1. NaTlO in P63mc, (0001) in-plane biaxial strain of +1%, no out-of-plane cell relaxation: PBE0@PBE calculated band-gap energy 2.4 eV